an N vacancy near the interface of SiO2 on Si3N4, 4.6 Å into the amorphous Si3N4 from interface 1, at a site bonded to 3 Si by HSE06 (remark: one site in one model; shallow levels aren't counted) -> stable charge with the Fermi level at the VBM of amorphous Si3N4 2 e, stable charge with the Fermi level at the CBM of amorphous Si3N4 -3 e